Hf2Ti3NbN6 (space group P-6m2); r²SCAN; intrinsic resistivity at 300 K: 54 micro-ohm cm
Sc3AlO (space group Pm-3m), on the lattice of Sc3GaO; GGA-PBEsol; intrinsic resistivity at 300 K: 25 micro-ohm cm
ScHfRuCo (space group F-43m); r²SCAN; intrinsic resistivity at 300 K: 6 micro-ohm cm
CaLaPdAg (space group F-43m); GGA-PBEsol; intrinsic resistivity at 300 K: 27 micro-ohm cm
CoSe (space group P63/mmc); GGA-PBEsol; intrinsic resistivity at 300 K: 31 micro-ohm cm
MoNi (space group P4/mmm); GGA-PBEsol; intrinsic resistivity at 300 K: 16 micro-ohm cm
AgAl7 (space group Fm-3m); GGA-PBEsol; intrinsic resistivity at 300 K: 7 micro-ohm cm
Pt2Au (space group I4/mmm), constrained to the Pt2Pd lattice; GGA-PBEsol; intrinsic resistivity at 300 K: 7 micro-ohm cm
ZrTiSi (space group Fmmm); r²SCAN; intrinsic resistivity at 300 K: 28 micro-ohm cm
PtCu2In (space group P4/mmm); GGA-PBEsol; intrinsic resistivity at 300 K: 9 micro-ohm cm
Hf2BSe MAX phase; r²SCAN; intrinsic resistivity at 300 K: 26 micro-ohm cm
YTiRuAg (space group P4mm); GGA-PBEsol; intrinsic resistivity at 300 K: 37 micro-ohm cm
NbMo2 (space group Cmmm); r²SCAN; intrinsic resistivity at 300 K: 5 micro-ohm cm
PdZn3 (space group I4/mmm); GGA-PBEsol; intrinsic resistivity at 300 K: 9 micro-ohm cm
TiW2 (space group I4/mmm); r²SCAN; intrinsic resistivity at 300 K: 15 micro-ohm cm
NbTi3Si2Ge2 (space group Pm); GGA-PBEsol; intrinsic resistivity at 300 K: 32 micro-ohm cm
PtPd (space group I4_1/amd); GGA-PBEsol; intrinsic resistivity at 300 K: 13 micro-ohm cm
Zr4CN3 (space group Cmmm); GGA-PBEsol; intrinsic resistivity at 300 K: 13 micro-ohm cm
Ta2W4Ru (space group R-3m); r²SCAN; intrinsic resistivity at 300 K: 16 micro-ohm cm
CdLaY (space group Cmcm); r²SCAN; intrinsic resistivity at 300 K: 82 micro-ohm cm
Mg2In (space group Immm); GGA-PBEsol; intrinsic resistivity at 300 K: 5 micro-ohm cm
MgNi2B2 (space group I4/mmm); GGA-PBEsol; intrinsic resistivity at 300 K: 14 micro-ohm cm
Ta4AuSiC2 (space group P-6m2); r²SCAN; intrinsic resistivity at 300 K: 40 micro-ohm cm
MgScIrCu (space group F-43m); GGA-PBEsol; intrinsic resistivity at 300 K: 15 micro-ohm cm
Ta2TiW3 (space group Cmmm); GGA-PBEsol; intrinsic resistivity at 300 K: 13 micro-ohm cm
Ni2CuGa4 (space group I4/mmm); GGA-PBEsol; intrinsic resistivity at 300 K: 14 micro-ohm cm
WC-type NbN, shear strain of +4.5% between the [11-20] and [1-100] directions; r²SCAN (remark: doubtful); intrinsic resistivity at 300 K: 23 micro-ohm cm [measured: unstrained NbN (fcc, Fm-3m): resistivity 78 μΩ cm]
Ca3InO (space group Pm-3m), at a pressure of 2 GPa; r²SCAN; intrinsic resistivity at 300 K: 37 micro-ohm cm
MgZnGa (space group F-43m); GGA-PBEsol; intrinsic resistivity at 300 K: 7 micro-ohm cm
Ti2HfZn (space group I4/mmm); r²SCAN; intrinsic resistivity at 300 K: 69 micro-ohm cm
TaW4Ti (space group Cmm2); GGA-PBEsol; intrinsic resistivity at 300 K: 19 micro-ohm cm
Y3AgZn3Si2 (space group P-62m); r²SCAN; intrinsic resistivity at 300 K: 37 micro-ohm cm